Hg2OI in C2/c was studied in r²SCAN+rVV10, where its mean Bader charge (Hg) equals 0.69 e, its mean Bader charge (O) equals -0.96 e and its mean Bader charge (I) equals -0.41 e.

orthorhombic BaAgGe in Pmma, no. 51 was studied in DFT (r2SCAN), where its mean Bader charge (Ba) equals 1.26 e, its mean Bader charge (Ag) equals -0.53 e and its mean Bader charge (Ge) equals -0.74 e.

Within r²SCAN+rVV10, SrPt2Bi2 in P21/m is found to have a mean Bader charge (Sr) of 1.45 e, a mean Bader charge (Pt) of -1.04 e and a mean Bader charge (Bi) of 0.31 e.

triclinic Ba4Sr2Y3Sb3O18 in P1, no. 1 was studied in DFT (r2SCAN), where its mean Bader charge (Ba) equals 1.57 e, its mean Bader charge (Sr) equals 1.64 e, its mean Bader charge (Y) equals 2.22 e, its mean Bader charge (Sb) equals 3.05 e and its mean Bader charge (O) equals -1.41 e.

V2Pd9Ag in P4/mmm was studied in DFT (r2SCAN), where its mean Bader charge (V) equals 1.30 e, its mean Bader charge (Pd) equals -0.30 e and its mean Bader charge (Ag) equals 0.11 e.

Within r²SCAN+U, CuMg2F6 in Cmce is found to have a mean Bader charge (Cu) of 1.44 e, a mean Bader charge (Mg) of 1.81 e and a mean Bader charge (F) of -0.84 e.

CrTeS in P3m1 was studied in r²SCAN+rVV10, where its mean Bader charge (Cr) equals 1.20 e, its mean Bader charge (Te) equals -0.35 e and its mean Bader charge (S) equals -0.85 e.

Within DFT (r2SCAN), monoclinic Li3Ce2AgS6 in C2/m, no. 12 is found to have a mean Bader charge (Li) of 0.91 e, a mean Bader charge (Ag) of 0.47 e, a mean Bader charge (Ce) of 1.94 e and a mean Bader charge (S) of -1.18 e.

Within DFT (r2SCAN), ScPt5 in P-62m is found to have a mean Bader charge (Sc) of 1.72 e and a mean Bader charge (Pt) of -0.34 e.

Within DFT (r2SCAN), monoclinic HfPt8Cu2 in C2/m, no. 12 is found to have a mean Bader charge (Hf) of 2.01 e, a mean Bader charge (Pt) of -0.36 e and a mean Bader charge (Cu) of 0.42 e.

rhombohedral Ba3LaInO6 in R-3c, no. 167 was studied in DFT (r2SCAN), where its mean Bader charge (Ba) equals 1.54 e, its mean Bader charge (La) equals 2.00 e, its mean Bader charge (In) equals 1.80 e and its mean Bader charge (O) equals -1.40 e.

orthorhombic Cu8GeS6 in Pmn21, no. 31 was studied in DFT (r2SCAN), where its mean Bader charge (Cu) equals 0.46 e, its mean Bader charge (Ge) equals 1.42 e and its mean Bader charge (S) equals -0.85 e.

Within DFT (r2SCAN), hexagonal La3NiIr2Zn3 in P-62m, no. 189 is found to have a mean Bader charge (La) of 1.40 e, a mean Bader charge (Ni) of -0.76 e, a mean Bader charge (Ir) of -1.56 e and a mean Bader charge (Zn) of -0.10 e.

Within DFT (r2SCAN), cubic MnCo3N in Pm-3m, no. 221 is found to have a mean Bader charge (Mn) of 0.62 e, a mean Bader charge (Co) of 0.25 e and a mean Bader charge (N) of -1.38 e.

Within DFT (r2SCAN), orthorhombic NiPt6Al2 in Fmmm, no. 69 is found to have a mean Bader charge (Ni) of 0.26 e, a mean Bader charge (Pt) of -0.80 e and a mean Bader charge (Al) of 2.26 e.

half-Heusler NbRuSb in F-43m, no. 216 was studied in DFT (r2SCAN), where its mean Bader charge (Nb) equals 1.25 e, its mean Bader charge (Ru) equals -1.10 e and its mean Bader charge (Sb) equals -0.15 e.